Calculated properties

| compound | symmetry | system | method | calculated electronic band gap [eV] |
|---|---|---|---|---|
| Sc$_{2}$Ge$_{2}$Te$_{5}$ | P-3m1 | +1.6% biaxial strain in the (10-10) plane, other dimensions held | rev-vdW-DF2 | 0.70 |